DFT results

tetragonal ZrInN (space group P4/nmm, No. 129) | DFT-r2SCAN | volume per atom 17.5 Å^3/atom
Ni2GeO4 (space group Fd-3m) | PBEsol+DMFT at 600 K | share of the density of states projected onto magnetic ions at the poorer edge of that gap 0.00 %
orthorhombic SnCa2Ge5Se8 (space group Cmmm, No. 65) | r2SCAN+rVV10 | total magnetic moment per atom 0.00 Bohr magnetons per atom
orthorhombic AlMgCuTe3 (space group P2221, No. 17) | r2SCAN+rVV10 | formation energy per atom -0.60 eV atom⁻¹
tetragonal Pd13Co2Ti5 (space group P4/mmm, No. 123), double counting: fixed, bands: pbesol, kelvin: 600 | PBEsol+DMFT at 600 K with a fixed double counting, paramagnetic | gap in the paramagnetic DMFT spectral function 0.0 eV | mass enhancement m*/m from DFT+DMFT 1.92 | DMFT Sommerfeld coefficient Cel/T per formula unit 58.0 mJ/(mol K²) | largest long-lived local moment along one axis in paramagnetic DMFT 0.72 μ_B | largest instantaneous local magnetic moment along one axis from DMFT 1.61 μ_B
Fe3O2(BO3) (space group P2/m) | r2SCAN+U | bulk modulus K 175 GPa
sarcopside-type Ni3P2O8 | r2SCAN+U | bulk modulus K 113 GPa
Fe2Rh (space group Cmmm) | DFT-r2SCAN | maximum local magnetic moment 3.28 μ_B | net magnetization 2.12 T | modulus of the electron spin polarization P(EF) 20 % | energy of the lowest non-ferromagnetic order relative to the ferromagnetic state 120 meV per magnetic atom
orthorhombic MnTi3C4 (space group Cmmm, No. 65) | DFT-r2SCAN | shear modulus G 199 GPa | E-modulus 474 GPa
tetragonal ZnHgLi2I4 (space group I-42m, No. 121) | DFT-HSE06 | theoretical VBM–CBM gap 3.03 eV
CuGaSi2 (space group P-3m1) | DFT-r2SCAN | total magnetic moment per atom 0.00 Bohr magnetons per atom
orthorhombic ZrCr2NiO6 (space group Pca21, No. 29) | r2SCAN+U | formation energy per atom -2.51 eV atom⁻¹